Computed values

When ThSbSe (P4/nmm) is calculated with SevenNet-0 (machine-learned potential), the isotropic shear modulus μ (Hill approximation) is 22.13 GPa, the E_VRH is 60.23 GPa, the elastic stiffness coefficient c11 is 98.51 GPa, the elastic stiffness coefficient c12 is 79.04 GPa, the elastic stiffness coefficient c13 is 47.45 GPa and the elastic stiffness coefficient c33 is 107.2 GPa. When ordered Sc0.75In0.25N (P4/mmm) is calculated with DFT-PBE (remark: doubtful: it includes the strain energy of another functional's geometry), the formation energy per atom is -1.31 eV/atom.